HSE06 predicts that BaPd(SeO3)2 (space group C2/c) has a calculated lowest direct bandgap of 3.79 eV, a ρ_calc of 4.70 g/cm^3 and an energy relative to competing phases of -18 meV/atom.
PBEsol predicts that strontium calcium silicide (SrCaSi) (space group Pnma) has an enthalpy of formation of -0.48 eV/atom.
r2SCAN predicts that the (1 0 0) surface of zirconium platinum silicide (ZrPtSi) (space group F-43m) has a specific surface energy of 2.03 J/m².
r2SCAN predicts that lead technetium oxide (PbTcO3) (space group P31c) has a ρ_calc of 8.59 g/cm^3, an energy relative to competing phases of 44 meV/atom and a cohesion energy of 4.99 eV/atom.
r2SCAN+rVV10 predicts that barium yttrium oxide (Ba3Y2O5) (space group I4/mmm) has a B0 of 46 GPa.
r2SCAN predicts that nickel manganese oxide (NiMnO2) (space group R-3m) has a shear modulus μ of 80 GPa and an E-modulus of 209 GPa.
r2SCAN+rVV10 gives the (1 0 0) surface of ordered Cd0.25Zn0.75S (space group Pmn21) a specific surface energy of 0.61 J/m².
r2SCAN+U+rVV10, harmonic predicts that WO3 (space group Pnma) has a minimum Γ-point optical phonon frequency using r2SCAN with a Hubbard U correction (imaginary modes negative) of 40 cm⁻¹, a r2SCAN+U maximum zone-center phonon frequency without the nonanalytic correction of 1073 cm⁻¹, a minimum phonon frequency over cell-doubling q-points calculated with r2SCAN+U (negative values indicate imaginary modes) of 26 cm⁻¹, a r2SCAN+U most negative phonon frequency (0 if no imaginary modes) of 0 cm⁻¹, an upper limit of the r²SCAN+U phonon spectrum of 1075 cm⁻¹ and an average phonon frequency (r2SCAN+U) of 405 cm⁻¹.
r2SCAN+rVV10 predicts that molybdenum oxide (Mo6O17) (space group P-3m1) has a mean atomic volume of 14.3 Å^3/atom.
r2SCAN predicts that sodium platinum oxide (Na3PtO4) (space group I4/m) has a net magnetic moment μ of 0.00 μB per atom.
r2SCAN predicts that the (0 0 1) surface of rhodium iridium boride (RhIrB2) (space group C2/m) (remark: on (001), with the saddle 0.20 eV below the gas) has a kinetic barrier to dissociative adsorption of H2O gas with the r2SCAN meta-GGA of 0.00 eV.
HSE06 predicts that KSb3O8 (space group P-3m1) has a calculated lowest direct bandgap of 3.74 eV, a calculated Eg (with SOC) of 3.55 eV, a ρ_calc of 4.57 g/cm^3 and an energy relative to competing phases of 105 meV/atom.